DFT results

anti-CdI2-type OTi2 (space group P-3m1) by DFT-r2SCAN → mean atoms-in-molecules (AIM) charge on Ti 0.73 e, mean atoms-in-molecules (AIM) charge on O -1.46 e
Mo6NdSe8 (space group R-3) by DFT-r2SCAN → mean atoms-in-molecules (AIM) charge on Nd 1.92 e, mean atoms-in-molecules (AIM) charge on Mo 0.82 e, mean atoms-in-molecules (AIM) charge on Se -0.86 e
NaZn2GaSe4 (space group I-42m) by r2SCAN+rVV10 → mean atoms-in-molecules (AIM) charge on Na 0.83 e, mean atoms-in-molecules (AIM) charge on Zn 0.84 e, mean atoms-in-molecules (AIM) charge on Ga 1.11 e, mean atoms-in-molecules (AIM) charge on Se -0.91 e
BCaPdPt3 (space group P6/mmm) by DFT-r2SCAN → mean atoms-in-molecules (AIM) charge on Ca 1.48 e, mean atoms-in-molecules (AIM) charge on Pd -0.26 e, mean atoms-in-molecules (AIM) charge on Pt -0.54 e, mean atoms-in-molecules (AIM) charge on B 0.38 e
NiPtV (space group Pmmn) by DFT-r2SCAN → mean atoms-in-molecules (AIM) charge on V 1.17 e, mean atoms-in-molecules (AIM) charge on Ni -0.39 e, mean atoms-in-molecules (AIM) charge on Pt -0.79 e
FORu (space group P42/m) by DFT-r2SCAN → mean atoms-in-molecules (AIM) charge on Ru 1.61 e, mean atoms-in-molecules (AIM) charge on O -0.91 e, mean atoms-in-molecules (AIM) charge on F -0.70 e
PtAg4Zn5 (space group P4/mmm) by DFT-r2SCAN → mean atoms-in-molecules (AIM) charge on Pt -0.75 e, mean atoms-in-molecules (AIM) charge on Ag -0.26 e, mean atoms-in-molecules (AIM) charge on Zn 0.36 e
GaIrSc2 (space group P4/mmm) by DFT-r2SCAN → mean atoms-in-molecules (AIM) charge on Sc 1.55 e, mean atoms-in-molecules (AIM) charge on Ir -1.93 e, mean atoms-in-molecules (AIM) charge on Ga -1.17 e
C13H15N2O5PS (space group P-1) by r2SCAN+rVV10 → mean atoms-in-molecules (AIM) charge on C 0.35 e, mean atoms-in-molecules (AIM) charge on H 0.11 e, mean atoms-in-molecules (AIM) charge on P 3.33 e, mean atoms-in-molecules (AIM) charge on O -1.27 e, mean atoms-in-molecules (AIM) charge on N -1.02 e, mean atoms-in-molecules (AIM) charge on S -1.08 e
Ba2GeSn (space group Amm2) by DFT-r2SCAN → mean atoms-in-molecules (AIM) charge on Ba 1.16 e, mean atoms-in-molecules (AIM) charge on Sn -1.06 e, mean atoms-in-molecules (AIM) charge on Ge -1.27 e
Al3Au4Ca2Zn (space group P-4m2) by DFT-r2SCAN → mean atoms-in-molecules (AIM) charge on Ca 1.46 e, mean atoms-in-molecules (AIM) charge on Au -2.03 e, mean atoms-in-molecules (AIM) charge on Zn 0.28 e, mean atoms-in-molecules (AIM) charge on Al 1.65 e
NSnTe (space group P21/c) by r2SCAN+rVV10 → mean atoms-in-molecules (AIM) charge on Sn 0.69 e, mean atoms-in-molecules (AIM) charge on N -0.03 e, mean atoms-in-molecules (AIM) charge on Te -0.67 e
Ba2GePd (space group Amm2) by DFT-r2SCAN → mean atoms-in-molecules (AIM) charge on Ba 1.14 e, mean atoms-in-molecules (AIM) charge on Pd -1.15 e, mean atoms-in-molecules (AIM) charge on Ge -1.14 e
AlFeMnTa (space group F-43m) by DFT-r2SCAN → mean atoms-in-molecules (AIM) charge on Ta 0.47 e, mean atoms-in-molecules (AIM) charge on Mn -0.43 e, mean atoms-in-molecules (AIM) charge on Fe -0.81 e, mean atoms-in-molecules (AIM) charge on Al 0.77 e
HfNb4Ta (space group C2/m) by DFT-r2SCAN → mean atoms-in-molecules (AIM) charge on Hf 0.71 e, mean atoms-in-molecules (AIM) charge on Ta -0.21 e, mean atoms-in-molecules (AIM) charge on Nb -0.12 e
YTc2 (space group P63/mmc) by DFT-r2SCAN → mean atoms-in-molecules (AIM) charge on Y 1.56 e, mean atoms-in-molecules (AIM) charge on Tc -0.78 e
cubic inverse perovskite Ca3OSi by DFT-r2SCAN → mean atoms-in-molecules (AIM) charge on Ca 1.37 e, mean atoms-in-molecules (AIM) charge on Si -2.55 e, mean atoms-in-molecules (AIM) charge on O -1.55 e
ClIRb2 (space group R-3m) by r2SCAN+rVV10 → mean atoms-in-molecules (AIM) charge on Rb 0.84 e, mean atoms-in-molecules (AIM) charge on I -0.81 e, mean atoms-in-molecules (AIM) charge on Cl -0.86 e
CrGa2Ti8 (space group Immm) by DFT-r2SCAN → mean atoms-in-molecules (AIM) charge on Ti 0.69 e, mean atoms-in-molecules (AIM) charge on Cr -1.87 e, mean atoms-in-molecules (AIM) charge on Ga -1.84 e
F3Rh (space group Fd-3m) by DFT-r2SCAN → mean atoms-in-molecules (AIM) charge on Rh 1.72 e, mean atoms-in-molecules (AIM) charge on F -0.57 e
RhGeSbO6 (space group P-31c) by DFT-r2SCAN → mean atoms-in-molecules (AIM) charge on Rh 1.51 e, mean atoms-in-molecules (AIM) charge on Ge 2.53 e, mean atoms-in-molecules (AIM) charge on Sb 3.06 e, mean atoms-in-molecules (AIM) charge on O -1.18 e
CsSe2U (space group R-3m) by r2SCAN+rVV10 → mean atoms-in-molecules (AIM) charge on Cs 0.76 e, mean atoms-in-molecules (AIM) charge on U 1.83 e, mean atoms-in-molecules (AIM) charge on Se -1.30 e
Sc8Mg (space group Fmmm) by DFT-r2SCAN → mean atoms-in-molecules (AIM) charge on Mg -0.81 e
BCNd (space group P212121) by DFT-r2SCAN → mean atoms-in-molecules (AIM) charge on Nd 1.59 e, mean atoms-in-molecules (AIM) charge on B 0.84 e, mean atoms-in-molecules (AIM) charge on C -2.43 e